Computed values

Compound & Space group & Case & Theory & Remark & Result \\
\hline
non-crystalline In–Ga–Zn oxide with [In]:[Ga]:[Zn] = 2:3:1 & - & metal with a share of the trapped electrons at interstitial H (charge -1; with two electrons trapped on metals) & r2SCAN ΔSCF & not checked against measurements; a learned potential made the glass; without the cell's charged background, about 0.2 eV higher per unit of positive charge; some sites may ionize in a larger cell; some sites aren't minima in HSE06; some sites include a lasting rearrangement of the glass; most sites are probably less stable than at charge +1 & mean In 3d core-level binding-energy shift over 33 In sites (relative to the In mean in the defect-free film) -0.50 eV; In 3d binding energy minus its mean value in the defect-free film (minimum over 33 In sites) -1.33 eV; In 3d core-level binding energy shift relative to the In average in the defect-free film (maximum over 33 sites where the atom is In) -0.01 eV; In 3d ⟨ΔE$_{b}$⟩ over the 7 sites with bonds to 3 O (zero at the mean In binding energy of the film without defects) -0.41 eV; In 3d ⟨ΔE$_{b}$⟩ over the 22 sites with bonds to 4 O (zero at the mean In binding energy of the film without defects) -0.53 eV; In 3d ⟨ΔE$_{b}$⟩ over the 4 sites with bonds to 5 O (zero at the mean In binding energy of the film without defects) -0.46 eV \\
ordered Hf$_{0.5}$Zr$_{0.5}$O$_{2}$ & #7 & W-vacancy pair ($\mathrm{W_{Hf}}$–$\mathrm{V_{O}}$), polar orthorhombic phase, Hf and Zr in alternate (001) planes, charge -2, on the O site with 2 Zr at 2.04 to 2.16 Å and 1 Hf at 2.13 Å, atom: Zr with 6 O at 2.19 to 2.50 Å and 1 W at 2.70 Å, 1.8 Å from the defect & r2SCAN ΔSCF & such values missed their lab check, which had only other elements & initial-state contribution to the Zr 3d core-level shift relative to the perfect crystal -1.27 eV \\
vacuum-separated Hf$_{0.5}$Zr$_{0.5}$O$_{2}$ (001) slab containing 6 cation layers and constructed from the monoclinic structure (space group P21/c) & - & Hf and Zr in alternate planes, 2×1 cell, bare, doped with 2 Sc for Hf and 1 O vacancy per 53 Å² cell, dopants in the second cation layer at the face with the lower vacuum level before doping & r2SCAN+rVV10 & not checked against measurements & scandium dissolution energy (bixbyite Sc$_{2}$O$_{3}$ in, monoclinic HfO$_{2}$ out) 0.548 eV per Sc; change in vacuum level difference upon doping (initially higher-E$_{vac}$ face minus initially lower-E$_{vac}$ face) -0.43 eV \\
bare Cu(100) & - & ordered monolayer of the phosphonic acid C12H24F3O3P (R-PO(OH)2 → RPO3H* + ½ H2, R = 12,12,12-trifluorododecyl), 4.51 molecules per nm², 2 per cell & r2SCAN+rVV10 on rev-vdW-DF2 geometries & not checked against measurements & grafting energy per molecule from the vapour onto the ungrafted surface (favourable when negative) -3.01 eV; Φ$_{bare}$ 4.65 eV \\
dissociation of adsorbed H$_{2}$O into adsorbed OH and H on CO-precovered Mo(321) (9.0 CO per nm²) & - & 1.11 nm² cell & rev-vdW-DF2 & this method missed its lab check on clean surfaces' barriers; the layer rearranges into a higher form than its reference, and a lower one may exist; the layer has a lower arrangement that the search missed; the search may have missed a lower arrangement of the layer & activation barrier relative to the adsorbed reactant 1.04 eV \\
zinc blende carborundum & - & Cl atom occupying a C lattice site ($\mathrm{Cl_{C}}$), net spin 1 μB at charge +2 and 0 μB at charge +1 & DD-r2SCAN & such values missed their lab check & classical (Franck-Condon) emission energy for radiative electron capture at charge +2 0.48 eV; vertical photoionisation energy for electron release from charge state +1 0.73 eV; E$_{em}$^vert (h⁺ capture, initial q = +1) 1.87 eV; vertical photoionisation energy for hole release from charge state +2 2.12 eV \\
gaseous HfO & - & name: hafnium monoxide & PBE0-D3(BJ)//ωB97X-D3(BJ) & includes a large, rough spin-orbit shift & electron affinity E(optimized neutral) − E(optimized anion) 0.70 eV \\
Mo vacancy near the interface of h-BN on monolayer MoS$_{2}$ & - & 3.1 Å into the monolayer MoS2 from interface 2, at a site bonded to 6 S & HSE06+D3(BJ) & one site in one model; includes a wider rearrangement of the stack; the carrier is trapped on other atoms nearby; not converged with the cell's size; a broken-symmetry spin state; this method missed its lab check & configuration-coordinate difference ΔQ between the +1 and 0 charge states 1.1 amu^½ Å \\
low-density a-InGaZnO$_{4}$ model with ρ = 5.53 g·cm⁻³ & - & hydroxyl's O at interstitial H (charge +1) & LAK with a full core hole on r2SCAN geometries & such values missed their lab check; a learned potential made the glass; some sites aren't minima in HSE06; some sites include a lasting rearrangement of the glass & ⟨E$_{onset}$⟩ of O K-edge XAS over the 5 sites bound to 2 In and 1 Zn (σ = 0.25 Mb, 1 eV smearing, energy scale set by the measured ZnO peak) 533.33 eV; onset energy E$_{onset}$ of the O K absorption edge at 0.25 Mb (average of the 3 sites with a first coordination shell of 3 In, 1 eV broadening, calibrated against the measured ZnO peak) 532.95 eV; ⟨E$_{onset}$⟩ of O K-edge XAS over the 4 sites bound to 1 In and 1 Ga (σ = 0.25 Mb, 1 eV smearing, energy scale set by the measured ZnO peak) 533.27 eV; mean O K-edge absorption onset over the 3 sites bonded to 1 In, 1 Ga and 1 Zn (cross-section threshold 0.25 Mb, 1 eV broadening, calibrated to the measured ZnO peak) 533.56 eV; O K-edge NEXAFS centroid position (528 to 548 eV, broadened by 1 eV, energy axis calibrated on the experimental ZnO peak, mean of 37 absorbing sites) 539.33 eV; min E$_{centroid}$ across 37 sites for O K-edge XAS (528–548 eV, 1 eV broadening, calibrated on the measured ZnO peak) 538.78 eV \\
metathesis reaction SiF$_{4}$ + BBr$_{3}$ → SiBrF$_{3}$ + BBr$_{2}$F in the gas phase & - & - & ωB97X-D3(BJ) & - & length of the new silicon–bromine bond in the first reaction product 2.16 Å; BO_Mayer(Si–Br) of the new bond in product 1 1.27; partial atomic charge (Hirshfeld) on Si in product 1 0.56 e; interatomic distance R(B-F) of the newly created bond in the second product 1.31 Å; Mayer bond order (MBO) of the newly formed B–F bond in the second product 1.29; q(B) (Hirshfeld, second product) 0.20 e \\
titanium disilicide & #70 & random distribution of V on the Ti sublattice, 2.9 per 100 lattice sites, or 9% of the Ti sites & PBEsol & - & closest V···V contact 3.17 Å; minimum interatomic distance r$_{min}$ for V-Ti pairs 3.15 Å; minimum interatomic distance r$_{min}$ for V-Si pairs 2.49 Å; closest Ti···Ti contact 3.14 Å; minimum interatomic distance r$_{min}$ for Ti-Si pairs 2.52 Å; closest Si···Si contact 2.47 Å \\
wurtzite GaN & P63mc & Ge on Ga's site next to Mn on Ga's site, charge +1, spin 2, about C1 symmetry, nucleus: Ge with 4 N at 1.85 to 1.89 Å, part of the defect, 3.24 Å from the atom with the most spin & HSE06 & the isotropic part lacks core polarization & a$_{iso}$(⁷³Ge) -1.84 MHz; uniaxial part (A∥ − A$_{iso}$)/2 of the Ge-73 hyperfine tensor -0.11 MHz \\
Os$_{2}$Al$_{3}$ & #139 & unsupported 0.44-nm-thick nanosheet with (110) faces, made, 2 atomic layers, 300 K, current along [1-1-1] & PBEsol + non-self-consistent spin-orbit coupling on rescaled r2SCAN geometries & not checked against measurements & width-normalised Sharvin conductance G$_{Sh}$/W 2.61 G₀/nm; specific ballistic conductance G$_{b}$/A 0.461 ×10¹⁵ S/m²; specific ballistic conductance (G/A) divided by its bulk value 1.60; conductivity ratio σ/σ$_{bulk}$ assuming equal, constant relaxation times 1.22 \\
unpassivated GaAs(110) surface & - & etch step *AsH + HF(g) → F (on 1 Ga) + *AsH-H (HF splitting its H-F bond; once the site has reacted with 1 HF), 1.35 nm² cell & HSE06-D3(BJ)//r2SCAN+rVV10 & not checked against measurements & energy barrier from the adsorbed reactants to the transition state 1.38 eV; TS energy relative to isolated reactants 0.54 eV; E$_{a}$,rev 0.47 eV \\
adsorbed niobium cluster of 3 atoms on clean InP(110) & - & lowest form found, including any reaction with the surface & r2SCAN+rVV10 & this method missed its lab check; may include a change of the surface itself; an atom lies within the surface; it reacts with the surface, and a lower structure may well be missing & island binding energy per atom with respect to well-separated adatoms (> 0 if bound) 0.40 eV \\
As dangling bond (backed by two Ga and one Al) with added NH2 near the interface of Al2O3 on As-terminated GaAs(001) & - & 1.0 Å into the GaAs from interface 2, the lower As-terminated (001) face of GaAs against Al2O3 & HSE06 & one site in one model; the passivant also bonds to other atoms; this method missed its lab check & isotropic HFCC (75As) of the atom with the largest spin population, charge state +1 21.4 MHz \\